Simulation summary

Q: What does r2SCAN+rVV10 give for an F atom (in F3W; bonded to W; one of 2 alike) of the adsorbed product of the step WF5* → WF4* + F* (earlier: WF6 dissociates at its bond to F) on pristine (0001) facet of β-phase Si$_{3}$N$_{4}$ (θ = 0.67 nm⁻²) (remark: the surface is metastable, as it has a lower form; the product may have lower forms)?
A: The interatomic distance between bonded F and W atoms is 1.87 Å and the height z (z = 0 at the top heavy atom of the adsorbate-free surface) is 2.1 Å.

Task: estimate the r2SCAN+rVV10 result for an F atom (in F4HO2W; bonded to W; accepting 2 H bonds from O; one of 4 alike) of the adsorbed product of the step O-WF5* + H2O2 → O-WF4(OOH)* + HF (earlier: WF6 binds at O-H and loses F as HF) on hydroxylated α-cristobalite SiO$_{2}$(101) (single silanols, 4.9 OH/nm²) (θ = 0.61 nm⁻²) (remark: the product may have lower forms).
Answer: interatomic distance between bonded F and W atoms 1.92 Å, d$_{min}$(H···A) for H-bonds accepted from O 1.78 Å and height z (z = 0 at the top heavy atom of the adsorbate-free surface) 1.1 Å